DFT results

| crystal | symmetry | system | theory | mean screening shift of the Si 2p3/2 core level [eV] |
|---|---|---|---|---|
| orthorhombic zinc silicon nitride | Pna2_1, #33 | element: Si | DFT-r2SCAN | 1.37 |